Q: What does SevenNet-0 (machine-learned potential) give for ordered Ta<sub>0.25</sub>Nb<sub>0.75</sub>W<sub>0.5</sub>Mo<sub>1.5</sub> (space group Immm, orthorhombic)?
A: The incompressibility is 246 GPa.

Task: estimate the r²SCAN result for Zr<sub>2</sub>NbMo<sub>3</sub> (space group R-3m, rhombohedral).
Answer: incompressibility 182 GPa

Q: What does PET-OMAD-S (machine-learned potential) give for ZnCd3Ta2Pd18 (space group I4mm)?
A: The incompressibility is 174 GPa.

Task: estimate the HSE result for W<sub>3</sub>TiC<sub>2</sub>Ge<sub>2</sub> (space group P3m1, trigonal).
Answer: incompressibility 236 GPa

Q: What does GGA-PBEsol give for Sc<sub>4</sub>Sb<sub>2</sub>PSe (space group P4/mmm, tetragonal) (same cell size and shape as Sc<sub>4</sub>As<sub>2</sub>PSe)?
A: The incompressibility is 131 GPa.

Task: estimate the PET-OMat-S (machine-learned potential) result for TiNb<sub>2</sub>Mn<sub>3</sub> (space group P4/mmm, tetragonal).
Answer: incompressibility 191 GPa

Q: What does PET-OMat-S (machine-learned potential) give for Y<sub>2</sub>MnS<sub>4</sub> (space group Fd-3m, cubic)?
A: The incompressibility is 65 GPa.

Q: What does PET-OMat-S (machine-learned potential) give for CdZnTiSe4 (space group I-4)?
A: The incompressibility is 25 GPa.

Q: What does GGA-PBEsol give for Nb4W2PtCu (space group R-3m)?
A: The incompressibility is 227 GPa.

Q: What does DFT-LDA give for zinc-blende ZnPo?
A: The incompressibility is 43 GPa.

Task: estimate the GGA-PBEsol result for Ta<sub>2</sub>TiSi<sub>3</sub>C<sub>6</sub> (space group P3m1, trigonal).
Answer: incompressibility 205 GPa

Q: What does MACE-MPA-0 (machine-learned potential) give for La2CoN3 (space group Immm) (remark: doubtful: the cell is unstable against strain in DFT)?
A: The incompressibility is 143 GPa.

Q: What does PET-MAD-S 1.6+D3(BJ) (machine-learned potential) give for ZrPt2Se6 (space group C2/m)?
A: The incompressibility is 38 GPa.

Task: estimate the MACE-MPA-0 (machine-learned potential) result for Nb<sub>2</sub>NiAl<sub>3</sub> (space group R-3m, rhombohedral).
Answer: incompressibility 162 GPa

Task: estimate the PET-MAD-S 1.6 (machine-learned potential) result for ZrIrSi (space group Pnma, orthorhombic).
Answer: incompressibility 169 GPa

Task: estimate the BEEF-vdW result for CsCuSe (space group P63/mmc).
Answer: incompressibility 29 GPa